First-principles data

compound; space group; case; functional; cell volume per atom [A^3/atom]
ScSeF; Cmcm; -; DFT-r2SCAN; 18.3
Co₂LaGe₂; I4/mmm; -; DFT-r2SCAN; 17.3
BiSb₃Te₆; Cm; -; r²SCAN+rVV10; 33.4
PdCs₂As₂; Cmcm; -; r²SCANh; 34.3
Sn₄CuPt₂; R3̄m; -; r²SCAN+rVV10; 21.0
Al₂ZnAg; R3m; -; DFT-r2SCAN; 15.8
In₉Cu₄Ca₁₁; Cmmm; -; r²SCAN+rVV10; 25.1
SnZnSbAs; Cc; -; r²SCAN+rVV10; 27.9
Zr₁₆B; P3̄m1; no spin; DFT-r2SCAN; 22.8
GaCoTi; P6̄2m; -; DFT-r2SCAN; 13.4
CrSiF₆; P1̄; -; r²SCAN+U; 11.7
Al2SiSe; I-42d; -; DFT-r2SCAN; 23.4
Mo₂₄V₂₄C₂₄Se; P31m; no spin; DFT-r2SCAN; 11.7
SnGaCo; F4̄3m; -; DFT-r2SCAN; 16.9
Ag₃₂ZrSc₃₁; Im3̄m; -; DFT-PBEsol; 19.4
In₈Co; P6̄2m; -; DFT-r2SCAN; 23.5